Simulation summary

| crystal | symmetry | method | result |
|---|---|---|---|
| Pt9ZrMg2 | P4/mmm | DFT-r2SCAN | states at Fermi level with spin-orbit coupling 0.75 per eV per atom; cohesive energy with spin-orbit coupling 5.39 eV/atom |
| Sn2InNi9 | P4/mmm | DFT-r2SCAN | states at Fermi level with spin-orbit coupling 0.66 per eV per atom |
| Au4Pd7Y | P-1 | DFT-r2SCAN | states at Fermi level with spin-orbit coupling 0.31 per eV per atom |
| PtCuBa2O6 | P-3m1 | DFT-r2SCAN | states at Fermi level with spin-orbit coupling 0.42 per eV per atom |